Simulation summary

r²SCAN run on tetragonal Tb5TlZn4 [#123] finished: incompressibility = 65 GPa
r²SCAN run on monoclinic MoO6Y2 finished: net spin moment = 0.00 μ_B/atom
r²SCAN run on hexagonal C2TlZr3 [#194] finished: calculated energy band gap = 0.00 eV
r²SCAN run on orthorhombic Fe3Ni8 [#65] finished: cell volume per atom = 10.9 Å³/atom
r²SCAN run on tetragonal Co4Fe5 [#139] finished: root-mean-square Fermi speed ⟨v_F²⟩^(1/2) = 6.73 10⁵ m/s, plasma frequency along the a axis = 6.67 eV, ωp,b = 6.67 eV, ωp,c = 6.75 eV
the study of a defect (r2SCAN+rVV10, along one configuration coordinate) run on Ag2MgSiTe4 [I-42m], Co on Si's site finished: FWHM of the defect emission band at 300 K = 0.14 eV
r²SCAN run on cubic IrTi2Zn [#225], spin-unpolarized finished: cell volume per atom = 15.1 Å³/atom
the single-layer tool (HSE06, on r2SCAN+rVV10's structure) run on trigonal Bi2S6Sr5Te2 [#164] finished: isolated monolayer bandgap (HSE06) = 2.13 eV